crystal & case & method & density of states within about 0.2 eV of the Fermi level [states/eV per atom] & energy relative to the P63/mmc structure [meV/atom] \\
\hline
hcp Ag & started as hcp & PBE+D2 & 0.288 & 1.11 \\